We ran HSE on Sn substituting for In (site 3 of 5) in In5Ga2P7 (P1) (1 in 10) and found that its calculated widest gap in the density of states around EF is 1.326 eV and its calculated highest occupied to lowest unoccupied eigenvalue gap is 0.000 eV. We ran r2SCAN+D3(BJ) on a neutral P vacancy in zinc-blende InP (F-43m) (32-atom cell) (remark: doubtful) and found that its cell spin magnetic moment is 0.294 μB and its maximum spin magnetic moment on a single atom is 0.013 μB. When the (010) surface of orthorhombic GdRu2B2 (Fddd) (slab thickness = 4.4 Å) is calculated with PBEsol+SOC, the total magnetic moment per atom is 1.4 μB/atom. When orthorhombic Ti6Cu4InPb5 (Amm2) is calculated with HSE, the density of electronic states g(E) within roughly 0.4 eV on either side of the Fermi level is 0.501 states/eV per atom. When a 2D form of α-magnesium chloride (1 ML) is calculated with HSE06+D3, the cleavage energy Ecl is 0.1 J/m². We ran rVV10 on orthorhombic ordered PbSnSe1.5Te0.5 (Amm2) and found that its atomic volume is 30 A^3/atom. We ran HSE on a neutral native F interstitial (F_i) in monoclinic SrCrF5 (C2/c) (28-atom supercell) and found that its calculated widest gap in the density of states around EF is 2.417 eV, its calculated highest occupied to lowest unoccupied eigenvalue gap is 0.443 eV, its cell spin magnetic moment is 11 μB and its maximum spin magnetic moment on a single atom is 2.553 μB. When tetragonal Ru4CoAu4 (I4/mmm) is calculated with HSE (remark: doubtful), the formation energy per atom is 0.2 eV per atom. We ran r²SCAN on triclinic ordered ZnAs1.25P0.75 (P1) and found that its atomic volume is 22 A^3/atom. We ran HSE on monoclinic Cu2ZrSSeTe (C2/m) and found that its lattice parameter a is 19.43 Å, its b is 3.965 Å, its lattice parameter c is 7.294 Å, its mass density is 5.464 g/cm^3, its nearest-neighbor distance averaged over all atoms is 2.454 Å and its lattice parameter β (conventional cell) is 98.71 deg. When Y4RuPt3 (P4/mmm) is calculated with GGA-PBEsol, the atomic volume is 20 A^3/atom. When Pd at the Cr position (Pd_Cr) in C15 NbCr2 (site fraction 1/16) is calculated with HSE, the density of electronic states g(E) within roughly 0.4 eV on either side of the Fermi level is 0.714 states/eV per atom.